First-principles data

formula, space group, case, functional, remark, result
alpha-quartz SiO2, P3221, "vanadium (V, which isn't a vacancy) on Si's site, charge -1, spin 1, about C2 symmetry, nucleus: V with 4 O at 1.86 Å, part of the defect and with the most spin", DD-PBE0 on HSE06 geometries, -, net spin on the atom (in its Voronoi cell) 1.834 electrons
iron grain-boundary diffusion along the CSL Σ5 (210)[001] symmetric tilt boundary in face-centred cubic copper, -, -, r2SCAN, this method missed its lab check; may depend on the cell's width, migration barrier of the pair of substitutional Fe and a vacancy on Cu sites (along [001]) 0.51 eV; migration barrier of the pair of substitutional Fe and a vacancy on Cu sites (along [1-20]) 0.53 eV; migration barrier of the Fe interstitial or interstitialcy (along [1-20]) 1.09 eV
amorphous InGaZnO₄ (a-InGaZnO₄), -, "O atom (neighbours Zn at 2.10 Å (which has 4 O), In at 2.11 Å (4 O), In at 2.28 Å (5 O), In at 2.42 Å (5 O); 2.45 Å from the defect) at an O vacancy (charge 0; the missing O was bonded to 3 In; nearest metals In at 1.7 Å, In at 1.8 Å, In at 2.1 Å, Zn at 3.1 Å and In at 3.2 Å)", r2SCAN with a full core hole, such values missed their lab check; a learned potential made the glass, shift of the onset of the O K-edge absorption (relative to the same atom without the defect) -0.43 eV; shift of the centroid of the O K-edge absorption (relative to the same atom without the defect) -0.46 eV
the reaction star-C4* → CCC* + C* on Al-terminated RuAl(100), -, star-C4: three bare carbon atoms around a fourth, harmonic transition-state theory on r2SCAN+rVV10//rev-vdW-DF2, the same calculation in rev-vdW-DF2 missed its lab check on barriers, "log10 of the forward rate constant in s⁻¹ (200 °C) 9.7; log10 of the forward rate constant in s⁻¹ (300 °C) 10.3; log10 of the forward rate constant in s⁻¹ (400 °C) 10.8; log10 of the backward rate constant in s⁻¹ (300 °C, per site at unit coverages) 0.1"
TiTaN2, I41/amd, "Cu migration by the vacancy mechanism, an ordered alloy, on N's site, paired with a vacancy of N", r2SCAN, this method missed its lab check; diffusion in real samples may be far faster, activation energy of diffusion with equilibrium vacancies (against N2) 4.18 eV
a single Si adatom on graphene, -, -, rev-vdW-DF2, the same calculation in r2SCAN+rVV10 missed its lab check on barriers, hopping diffusion barrier in the easiest direction 0.065 eV
the gas-phase reaction MoCl5 + SiH3NHSiH3 → Mo(N(SiH3)2)Cl4 + HCl, -, second reactant: a molecular model of an imide bridge; surface modeled: silicon nitride, ωB97X-D3(BJ), -, Mo-N distance (new bond in the first product) 1.82 Å; Mo-N Mayer bond order (new bond in the first product) 1.27; Hirshfeld charge on the Mo in the first product 0.70 e; H-Cl distance (new bond in the second product) 1.28 Å; H-Cl Mayer bond order (new bond in the second product) 0.99
gaseous MoCp(NH2)2⁺, -, "triplet, cation of: diamido(cyclopentadienyl)molybdenum", ωB97M-V//ωB97X-D3(BJ), a ground state's spin is unsure, electronic energy of the singlet relative to the triplet 0.09 eV
germanium segregated at the Cu(111)∥Ru(0001) coincidence interface, -, "areal solute density 1/0.72 nm⁻², commensurate 13:12 surface cells, θ = 16.1°, ε(Ru) = -2.7%, -2.7%", r2SCAN, "not checked against measurements; an idealized interface, with no sites tried inside the Ru; the conductor would break within itself first", free-surface segregation energy from a substitutional site in bulk Cu (negative if bound) (solute on the Cu fracture surface) -0.83 eV
TiSi2, Fddd, "free-standing 0.64 nm thick (001) film, with a the shortest axis and c the longest, 3 atomic layers, with 5.1 H atoms/nm² adsorbed in an ordered layer on the top face", r2SCAN, not checked against measurements, "adsorption energy per H atom (against ½ H2, negative if bound, without zero-point energy) -0.17 eV"
normal Ga-O bond near the interface of a-Al₂O₃ on a-InGaZnO₄, -, "2.3 Å into the amorphous InGaZnO4 from interface 1, total charge 0, reaction: among the atoms of Ga-O + H2, a step that breaks Ga-O, In-O, In-O, In-O, Zn-O, Zn-O, Zn-O, O-Al and H-H and forms In-O, In-O, Zn-O, Zn-H, Zn-O, O-H and O-Al", HISS, one path at one site in one model; a more direct path may be much lower; may include a change elsewhere in the stack; not checked against measurements, forward barrier 1.04 eV; reverse barrier 0.65 eV
the gas-phase dissociative ionization e⁻ + MoO2Cl(OH) → MoO2Cl + OH⁺ + 2 e⁻, -, -, r2SCAN-D4//ωB97X-D3(BJ), not checked against measurements, thermochemical threshold energy at 0 K 17.66 eV